First-principles data

With SevenNet-l3i5 (machine-learned potential), we obtain for zinc-blende CSi a relative energy vs. the R3m polymorph of -1.25 meV atom⁻¹.
With LDA, we obtain for Pb2SSe (R-3m) (remark: doubtful: it includes the strain energy of another functional's geometry) a relative energy vs. the R3m polymorph of -298.6 meV atom⁻¹.
With WC, we obtain for O₃SrTi (Amm2) (remark: doubtful: it includes the strain energy of another functional's geometry) a relative energy vs. the R3m polymorph of -1.40 meV atom⁻¹.
With WC, we obtain for ordered Mg₀.₅Zn₀.₅O (R-3m) (remark: doubtful: it includes the strain energy of another functional's geometry) a relative energy vs. the R3m polymorph of -16.12 meV atom⁻¹.
Calculations on GeTe (F-43m) with PET-OMAD-S (machine-learned potential) yield a relative energy vs. the R3m polymorph of 344.0 meV atom⁻¹.
With LDA, we obtain for ordered In₀.₅Ga₀.₅O (Pna2₁) (remark: doubtful: it includes the strain energy of another functional's geometry) a relative energy vs. the R3m polymorph of 0.32 meV atom⁻¹.
Calculations on tetragonal BaO₃Ti with LDA yield a relative energy vs. the R3m polymorph of 0.57 meV atom⁻¹.
With GGA-PBE, we obtain for BiSb (F-43m) (remark: doubtful: it includes the strain energy of another functional's geometry) a relative energy vs. the R3m polymorph of 256.2 meV atom⁻¹.
With LDA, we obtain for normal spinel Al₂MgO₄ (remark: doubtful: it includes the strain energy of another functional's geometry) a relative energy vs. the R3m polymorph of -52.77 meV atom⁻¹.
With LDA, we obtain for MgZnSe2 (P3m1) (remark: doubtful: it includes the strain energy of another functional's geometry) a relative energy vs. the R3m polymorph of 0.86 meV atom⁻¹.
Calculations on ordered CdSe₀.₅Te₀.₅ (P-4m2) with WC yield a relative energy vs. the R3m polymorph of -3.18 meV atom⁻¹.
Calculations on zinc-blende SZn with rev-vdW-DF2 (remark: doubtful: it includes the strain energy of another functional's geometry) yield a relative energy vs. the R3m polymorph of -2.90 meV atom⁻¹.
Calculations on GeN₂Zn (P2₁/c) with GGA-PBEsol (remark: doubtful: it includes the strain energy of another functional's geometry) yield a relative energy vs. the R3m polymorph of -107.5 meV atom⁻¹.
Calculations on spinel Ga₂MgO₄ with GGA-PBE (remark: doubtful: it includes the strain energy of another functional's geometry) yield a relative energy vs. the R3m polymorph of -31.43 meV atom⁻¹.
With vdW-DF-C09, we obtain for KNbO₃ (R-3) (remark: doubtful: it includes the strain energy of another functional's geometry) a relative energy vs. the R3m polymorph of 56.56 meV atom⁻¹.
Calculations on GeS₄Sb₂ (I-4m2) with r2SCAN+rVV10 yield a relative energy vs. the R3m polymorph of 44.99 meV atom⁻¹.
With LDA, we obtain for CdZnS2 (P3m1) (remark: doubtful: it includes the strain energy of another functional's geometry) a relative energy vs. the R3m polymorph of 1.52 meV atom⁻¹.
With PET-OMAD-S (machine-learned potential), we obtain for ordered Mg₀.₅Cd₀.₅Te (P-4m2) a relative energy vs. the R3m polymorph of 1.09 meV atom⁻¹.
Calculations on BN (P6₃/mmc) with MACE-MPA-0 (machine-learned potential) (remark: doubtful: it includes the strain energy of another functional's geometry) yield a relative energy vs. the R3m polymorph of 2.37 meV atom⁻¹.
With rigid-ion Morse (force field), we obtain for 2H-AlCuO₂ a relative energy vs. the R3m polymorph of 51.71 meV atom⁻¹.
With GGA-PBEsol, we obtain for LiS₂Sb (P4/mmm) a relative energy vs. the R3m polymorph of -116.8 meV atom⁻¹.
Calculations on SiSn (P63mc) (started as P63mc (form 2)) with LDA (remark: doubtful: it includes the strain energy of another functional's geometry) yield a relative energy vs. the R3m polymorph of 2.19 meV atom⁻¹.
Calculations on marshite (CuI) with LDA yield a relative energy vs. the R3m polymorph of -0.42 meV atom⁻¹.
With GGA-PBEsol, we obtain for wurtzite CGe (P6₃mc) (initialized in the wurtzite phase) a relative energy vs. the R3m polymorph of 3.15 meV atom⁻¹.
With PBE+D3(BJ), we obtain for 4Hc-Se₂Ta a relative energy vs. the R3m polymorph of -0.42 meV atom⁻¹.